At the r2SCAN level, Bi$_{2}$CaF$_{8}$ (C2/m) shows an electron density of states mass of 1.5 m_e, an effective density of conduction states at 300 K of 4.7e+19 per cm³, a distance to the next conduction band of 1.14 eV, a hole mass of 2.2 m_e, a hole density of states mass of 3.7 m_e and an effective density of valence states at 300 K of 1.8e+20 per cm³.
According to r²SCAN+rVV10, Cu$_{3}$K$_{3}$Nb$_{2}$S$_{8}$ (C2/c) has an electron density of states mass of 5.7 m_e, an effective density of conduction states at 300 K of 3.5e+20 per cm³, a distance to the next conduction band of 0.00 eV, a hole mass of 2.8 m_e, a hole density of states mass of 5.4 m_e and an effective density of valence states at 300 K of 3.2e+20 per cm³.
According to r²SCAN+U, Co-1212 (CoCu$_{2}$O$_{7}$Sr$_{2}$Y) has an electron density of states mass of 2.5 m_e, an effective density of conduction states at 300 K of 9.8e+19 per cm³, a distance to the next conduction band of its spin of 0.00 eV, a hole mass of 0.60 m_e, a hole density of states mass of 2.5 m_e and an effective density of valence states at 300 K of 9.8e+19 per cm³.
At the r²SCAN+U+rVV10 level, TlMnInCl4 (P21/m) shows an electron density of states mass of 0.93 m_e, an effective density of conduction states at 300 K of 2.3e+19 per cm³, a distance to the next conduction band of its spin of 0.13 eV, a hole mass of 2.2 m_e, a hole density of states mass of 2.6 m_e and an effective density of valence states at 300 K of 1e+20 per cm³.
At the r²SCAN+U level, Co$_{3}$O$_{8}$Sr$_{2}$ (P$\bar{1}$) shows an electron density of states mass of 14 m_e, an effective density of conduction states at 300 K of 1.3e+21 per cm³, a distance to the next conduction band of its spin of 0.13 eV, a distance to the conduction bottom of the other spin of 0.09 eV, a hole mass of 3.6 m_e and a hole density of states mass of 2.3 m_e.
At the r²SCAN+rVV10 level, F$_{6}$Hg$_{3}$S$_{2}$Si (P$\bar{3}$m1) shows an electron density of states mass of 0.73 m_e, an effective density of conduction states at 300 K of 1.6e+19 per cm³, a distance to the next conduction band of 1.59 eV, a hole mass of 4.2 m_e, a hole density of states mass of 11 m_e and an effective density of valence states at 300 K of 9.7e+20 per cm³.
At the r2SCAN level, CsUVO6 (P21/c) shows an electron density of states mass of 7.9 m_e, an effective density of conduction states at 300 K of 5.6e+20 per cm³, a distance to the next conduction band of 0.00 eV, a hole mass of 6.2 m_e, a hole density of states mass of 6.5 m_e and an effective density of valence states at 300 K of 4.2e+20 per cm³.
According to r2SCAN, AuScSnSeS2 (Cmcm) has an electron density of states mass of 1.5 m_e, an effective density of conduction states at 300 K of 4.7e+19 per cm³, a distance to the next conduction band of 0.00 eV, a hole mass of 0.39 m_e, a hole density of states mass of 0.71 m_e and an effective density of valence states at 300 K of 1.5e+19 per cm³.
At the r2SCAN level, SmP5O14 (P21/c) shows an electron density of states mass of 0.55 m_e, an effective density of conduction states at 300 K of 1e+19 per cm³, a distance to the next conduction band of 0.42 eV, a hole mass of 27 m_e, a hole density of states mass of 13 m_e and an effective density of valence states at 300 K of 1.1e+21 per cm³.
According to r²SCAN+U, Li$_{8}$O$_{11}$Ti$_{4}$ (P1) has an electron density of states mass of 5.5 m_e, an effective density of conduction states at 300 K of 3.2e+20 per cm³, a distance to the next conduction band of 0.05 eV, a hole mass of 4.1 m_e, a hole density of states mass of 3.8 m_e and an effective density of valence states at 300 K of 1.9e+20 per cm³.
According to r2SCAN, KNa$_{3}$O$_{12}$Pa$_{4}$ (Im$\bar{3}$) has an electron density of states mass of 4.2 m_e, an effective density of conduction states at 300 K of 2.2e+20 per cm³, a distance to the next conduction band of 0.15 eV, a hole mass of 1.5 m_e, a hole density of states mass of 3.5 m_e and an effective density of valence states at 300 K of 1.6e+20 per cm³.
According to r²SCAN+rVV10, Br$_{6}$PuSr (R$\bar{3}$) has an electron density of states mass of 6.3 m_e, an effective density of conduction states at 300 K of 4e+20 per cm³, a distance to the next conduction band of its spin of 0.23 eV, a distance to the conduction bottom of the other spin of 1.18 eV, a hole mass of 3.1 m_e and a hole density of states mass of 2.5 m_e.
According to r2SCAN, Mg$_{4}$O$_{5}$Zn (C2/m) has an electron density of states mass of 0.35 m_e, an effective density of conduction states at 300 K of 5.3e+18 per cm³, a distance to the next conduction band of 4.15 eV, a hole mass of 1.8 m_e, a hole density of states mass of 3.2 m_e and an effective density of valence states at 300 K of 1.4e+20 per cm³.
According to r2SCAN, cubic Rb2KIrF6 (rubidium potassium iridium fluoride) (Fm-3m) has an electron density of states mass of 5.7 m_e, an effective density of conduction states at 300 K of 3.4e+20 per cm³, a distance to the next conduction band of 0.10 eV, a hole mass of 18 m_e, a hole density of states mass of 37 m_e and an effective density of valence states at 300 K of 5.7e+21 per cm³.
According to r²SCAN+rVV10, C$_{30}$H$_{28}$O$_{4}$S$_{4}$ (P$\bar{1}$) has an electron density of states mass of 5.2 m_e, an effective density of conduction states at 300 K of 3e+20 per cm³, a distance to the next conduction band of 0.04 eV, a hole mass of 12 m_e, a hole density of states mass of 9.1 m_e and an effective density of valence states at 300 K of 6.9e+20 per cm³.
According to r2SCAN, CdZnIn4O8 (R3m) has an electron density of states mass of 0.20 m_e, an effective density of conduction states at 300 K of 2.2e+18 per cm³, a distance to the next conduction band of 3.83 eV, a hole mass of 3.9 m_e, a hole density of states mass of 9.8 m_e and an effective density of valence states at 300 K of 7.7e+20 per cm³.